At the optPBE-vdW level, ZnCd2Hg4STe6 in Cm, #8 (remark: doubtful: it includes the strain energy of another functional's geometry) shows an energy of mixing ΔE_mix (reference states: Cd3Hg4STe6 and Zn3Hg4STe6, both in space group Cm) of -1.616 meV per atom.
According to HSE06, Zn2CdHg4STe6 in Cm, #8 has an energy of mixing ΔE_mix (reference states: Cd3Hg4STe6 and Zn3Hg4STe6, both in space group Cm) of 5.621 meV per atom.